Calculated properties

Task: estimate the r2SCAN+rVV10 with HSE06 band edges result for an aluminum-on-molybdenum substitution in rhombohedral MoS₂ (remark: the carriers may be the host's own; such peaks were too low in GaN; this method missed its lab check on levels).
Answer: emission maximum assuming radiative electron capture by a center of charge 0 0.97 eV

Task: estimate the r2SCAN+rVV10 with HSE06 band edges result for interstitial N in wurtzite CdS (P63mc) (remark: a lower state may be missing; such peaks were too low in GaN).
Answer: emission peak energy for radiative hole capture in charge state 0 0.65 eV

Task: estimate the r2SCAN with HSE06 band edges result for Si on O's site in HfZrO4 (Cmmm) (on the 4g site with 1 Hf + 2 Zr neighbours at a mean 2.10 Å) (remark: an unsure finite-size correction; such peaks were too low in GaN).
Answer: emission maximum assuming radiative electron capture by a center of charge +5 0.95 eV

Task: estimate the r2SCAN with HSE06 band edges + a polaron self-interaction correction result for carbon at an interstitial site in rutile TiO₂ (remark: a lower state may be missing; such peaks were too low in GaN).
Answer: emission peak energy for radiative hole capture in charge state +3 2.32 eV

Q: What does r2SCAN with HSE06 band edges give for zinc at an interstitial site in ordered Ge₀.₂₅Si₀.₇₅ (P4̄m2, #115) (ordered alloy) (remark: a lower state may be missing; such peaks were too low in GaN; this method missed its lab check on levels)?
A: The emission peak energy for radiative hole capture in charge state 0 is 0.43 eV.

Q: What does r2SCAN with HSE06 band edges give for molybdenum at an interstitial site in α-Ga₂O₃ (remark: a lower state may be missing; an unsure finite-size correction; the guest may have taken a host atom's site; such peaks were too low in GaN)?
A: The emission maximum assuming radiative electron capture by a center of charge +5 is 1.70 eV.

Q: What does r2SCAN with HSE06 band edges give for an arsenic-on-tantalum substitution in B-Ta₂O₅ (remark: such peaks were too low in GaN)?
A: The emission peak energy for radiative hole capture in charge state -2 is 1.74 eV.

Q: What does r2SCAN with HSE06 band edges give for Pt on C's site in 3C-SiC (F-43m) (remark: a charge may not be stable; such peaks were too low in GaN)?
A: The emission peak energy for radiative hole capture in charge state +1 is 1.45 eV.

Q: What does r2SCAN+rVV10 with HSE06 band edges give for an arsenic-on-boron substitution in hexagonal BN (remark: such peaks were too low in GaN)?
A: The emission maximum assuming radiative electron capture by a center of charge +1 is 3.93 eV.

Task: estimate the r2SCAN with HSE06 band edges result for Mn on Al's site in α-Al2O3 (R-3c) (remark: such peaks were too low in GaN; this method missed its lab check on levels).
Answer: emission peak energy for radiative hole capture in charge state -1 2.79 eV

Q: What does r2SCAN+rVV10 with HSE06 band edges give for P on W's site in 2H-WS2 (P63/mmc) (remark: such peaks were too low in GaN; this method missed its lab check on levels)?
A: The emission maximum assuming radiative electron capture by a center of charge 0 is 1.16 eV.

Task: estimate the r2SCAN with HSE06 band edges result for a titanium-on-hafnium substitution in monoclinic HfO₂ (P2₁/c, #14) (remark: such peaks were too low in GaN; this method missed its lab check on levels).
Answer: emission peak energy for radiative hole capture in charge state -1 3.15 eV